wurtzite-kesterite Ag2ZnSiS4, In incorporated on the Zn sublattice, 1 in 4 by rev-vdW-DF2 => net spin moment of the cell 0.912 μB, largest spin moment on one atom 0.218 μB
cubic intermetallic Mn2CoAl (No. 216), Cu incorporated on the Co sublattice, 25% Cu by DFT (r2SCAN) => net spin moment of the cell 34 μB, largest spin moment on one atom 3.899 μB
stannite Cu2HgGeS4, Ta incorporated on the Ge sublattice, 1 in 4 by revTPSS (remark: doubtful) => net spin moment of the cell 0.333 μB, largest spin moment on one atom 0.138 μB
orthorhombic copper germanate, H incorporated on the O sublattice (3-fold site), 1 in 18 by GAM (remark: not the ground state) => net spin moment of the cell 5 μB, largest spin moment on one atom 0.587 μB
orthorhombic Rb2KOCl (No. 63), neutral Rb vacancy, 30-atom cell by DFT (r2SCAN) => net spin moment of the cell 1 μB, largest spin moment on one atom 0.312 μB
monoclinic gallium aluminum arsenide Ga3Al5As8 (No. 8), neutral As vacancy (site 6 of 6), 32-atom cell by DFT (r2SCAN) => net spin moment of the cell 0.930 μB, largest spin moment on one atom 0.077 μB
monoclinic indium aluminum phosphide InAl3P4 (No. 8), neutral In vacancy, 48-atom cell by BEEF-vdW (remark: doubtful: the moment doesn't fit the electron count, so bands are partly filled on this k-mesh) => net spin moment of the cell 1.999 μB, largest spin moment on one atom 0.299 μB
orthorhombic rubidium aluminum sulfide RbAlS2 (No. 40), neutral Al vacancy, 48-atom cell by DFT-PBEsol => net spin moment of the cell 1 μB, largest spin moment on one atom 0.151 μB
cubic intermetallic HfAuAl (No. 216), neutral Hf on the Al site, 48-atom cell by DFT-PBEsol => net spin moment of the cell 1 μB, largest spin moment on one atom 0.353 μB
monoclinic manganese metagermanate, Ga incorporated on the Ge sublattice, 1 in 8 by DFT-PBEsol (remark: not the ground state) => net spin moment of the cell 39 μB, largest spin moment on one atom 4.174 μB
trigonal TlMnSbI6 (No. 149), neutral I vacancy, 27-atom cell by DFT (r2SCAN) (remark: doubtful: the moment doesn't fit the electron count, so bands are partly filled on this k-mesh) => net spin moment of the cell 15 μB, largest spin moment on one atom 4.637 μB
CsGaSe2 (C2/c), neutral Ga vacancy, 32-atom cell by DFT-PBEsol => net spin moment of the cell 1 μB, largest spin moment on one atom 0.226 μB
monoclinic Ag2BC11F10 (No. 8), middle pair by rVV10 => net spin moment of the cell 0.000 μB, largest spin moment on one atom 0.163 μB
NaZnSO4F (C2/c), neutral S vacancy, 32-atom cell by DFT-PBEsol => net spin moment of the cell 6 μB, largest spin moment on one atom 1.399 μB
NiBi2F8, Hf substituting for Bi in a sheet, 1 in 6 by LDA+U (remark: not the ground state) => net spin moment of the cell 5 μB, largest spin moment on one atom 1.591 μB
chalcopyrite silver aluminum telluride, Zr incorporated on the Al sublattice, 1 in 10 by DFT (r2SCAN) => net spin moment of the cell 1 μB, largest spin moment on one atom 0.655 μB